{"formula": "monoclinic Ba4PbTeBr2", "sg": "P2/m, no. 10", "xc": "r2SCAN+rVV10", "electronic density of states at the Fermi level N(EF) [per eV per atom]": 0.22}
{"formula": "orthorhombic YScO3 (yttrium scandate)", "sg": "Ibca, no. 73", "xc": "DFT (r2SCAN)", "Y 4d PDOS per atom integrated over occupied states": 1.2, "occupied Y 4d band centre relative to the VBM [eV]": -2.20, "Sc 3d PDOS per atom integrated over occupied states": 1.2, "occupied Sc 3d band centre relative to the VBM [eV]": -2.11, "O 2p PDOS per atom integrated over occupied states": 5.0, "occupied O 2p band centre relative to the VBM [eV]": -1.62}
{"formula": "Sr2GaSn2", "sg": "C2/m", "xc": "DFT (r2SCAN)", "CIE L*": 76, "a* (CIELAB colour)": -1, "CIELAB yellow-blue coordinate b*": -5, "CIELAB chroma C*": 5}
{"formula": "Rh(NH3)3Cl3", "sg": "P21/m", "xc": "r2SCAN+rVV10 shifted to the HSE06 gap", "direct optical absorption onset E_onset at 1 μm⁻¹ [eV]": 4.52, "calculated absorption onset energy minus bandgap [eV]": 0.15, "direct optical absorption onset E_onset at 10 μm⁻¹ [eV]": 4.73, "optical absorption coefficient for vertical transitions at a wavelength of 589 nm [per μm]": 0.00, "ideal solar cell efficiency for a 0.5 μm thick absorber with direct absorption only [%]": 0.0}
{"formula": "monoclinic SrInGe", "sg": "C2/m, no. 12", "xc": "DFT (r2SCAN)", "stiffness matrix element C11 [GPa]": 72.0, "stiffness matrix element C12 [GPa]": 20.9, "stiffness matrix element C13 [GPa]": 29.3, "stiffness matrix element C22 [GPa]": 93.7, "stiffness matrix element C23 [GPa]": 36.4, "stiffness matrix element C33 [GPa]": 59.6}
{"formula": "orthorhombic Nb2Co7", "sg": "Fmmm, no. 69", "xc": "DFT (r2SCAN)", "volume dependence of the magnetic moment, ∂ln m/∂ln V": 1.32, "B [GPa]": 198}
{"formula": "C6H15NO4", "sg": "C2", "xc": "r2SCAN+rVV10", "energy separation ΔE to the next valence band [eV]": 0.07}
{"formula": "tetragonal Ti5Zn3", "sg": "P4/mmm, no. 123", "xc": "DFT (r2SCAN)", "bare plasma frequency ωpl [eV]": 3.34, "RMS Fermi velocity [×10⁵ m/s]": 3.01, "ρλ [×10⁻¹⁶ Ω m²]": 14.3, "minimum plasma frequency [eV]": 2.22, "largest principal value of ωp [eV]": 3.77, "resistivity–mean free path product along the best axis [×10⁻¹⁶ Ω m²]": 11.4}
{"formula": "monoclinic Sr2PdTeO6", "sg": "C2/m, no. 12", "xc": "r2SCAN shifted to the HSE06 gap", "refractive index n at 10° from [100] (λ = 589 nm)": 1.97, "b-axis refractive index at 589 nm": 2.10, "n (λ = 589 nm, E nearly ⊥ ab)": 2.16}
{"formula": "trigonal CeNdGeCl2", "sg": "P3m1, no. 156", "xc": "r2SCAN+rVV10", "E_form [eV/atom]": -1.92}
{"formula": "tetragonal ZrNi12Al3", "sg": "P4/mmm, no. 123", "xc": "DFT (r2SCAN)", "Zr 4d PDOS per atom integrated over occupied states": 3.3, "normalized first moment of the occupied Zr 4d projected density of states about EF [eV]": -3.18, "Ni 3d PDOS per atom integrated over occupied states": 8.9, "normalized first moment of the occupied Ni 3d projected density of states about EF [eV]": -2.04, "Al 3p PDOS per atom integrated over occupied states": 2.4, "normalized first moment of the occupied Al 3p projected density of states about EF [eV]": -4.32}
{"formula": "KPbBiCl6", "sg": "P-31c", "xc": "r2SCAN+rVV10", "electron effective mass [m₀]": 0.88}